{"compound": "KOsCl6", "space_group": "C2/m", "method": "r²SCAN", "density [g/cm3]": 3.11, "formation energy with respect to competing phases [meV per atom]": -46, "cohesive energy [eV/atom]": 3.18}